DFT results

With SCAN+rVV10, we obtain for a Zr_Sr center in cubic perovskite strontium ferrate(IV) (25% Zr doping) a density of states within about 0.4 eV of the Fermi level of 0.195 states/eV per atom, a spin polarisation near the Fermi level of 28.47 %, a net spin moment of the cell of 17.96 μB and a largest spin moment on one atom of 3.787 μB.

Calculations on Sc2Ge2Te5 (#8) with PET-MAD-S 1.6 (machine-learned potential) yield a lowest optical phonon at the zone centre (negative if imaginary) of -64.87 cm⁻¹.

With r²SCAN-L, we obtain for an Al_Si center (site 5 of 7) in GeSi15 (#146) (sublattice concentration 1/30) (remark: doubtful) a density of states within about 0.4 eV of the Fermi level of 0.146 states/eV per atom.

Calculations on a VPtGa(110) slab (#107) (film thickness 9.8 Å) with HISS yield a work function of 4.41 eV.

Calculations on a V2NbTa2C5(110) slab (#139) (film thickness 8.7 Å) with optPBE-vdW (remark: doubtful: it includes the strain energy of another functional's geometry) yield a surface energy of 1.47 J/m².

Calculations on a Ga_Cu center in Pt7Cu (#225) (sublattice concentration 1/4) with r²SCAN+SOC yield a density of states within about 0.4 eV of the Fermi level of 1.016 states/eV per atom.

With GGA-PBEsol, we obtain for a Ca2BiAs(110) slab (#123) (film thickness 5.0 Å) a surface energy of 0.52 J/m².

Calculations on NaBa4Ta3O12 (#229) with HSE06 hybrid DFT yield a lattice constant a of 8.276 Å, a density of 7.658 g/cm³, a mean distance to the nearest neighbour of 2.168 Å and a mean distance from Ba to its 12 nearest neighbours of 2.929 Å.

With vdW-DF-cx+SOC, we obtain for the (100) surface of CaCo2Sn2 (I4/mmm) (6.3 Å film) (remark: doubtful) a work function of 3.76 eV.

Calculations on BiSbSSe2 (P2/m) with HSE06+D3(BJ) yield a formation energy of -0.37 eV per atom.

Calculations on MnFe3Co (#44) with HSEsol (remark: doubtful: the result may owe much to the strain of another method's geometry) yield a magnetic moment of 2.74 μB per atom.

With r²SCAN+D4, we obtain for a Bi_Si center in silicon disulfide (#14) (sublattice concentration 1/12) (remark: doubtful: it includes the strain energy of another functional's geometry) a substitution energy of 2.83 eV.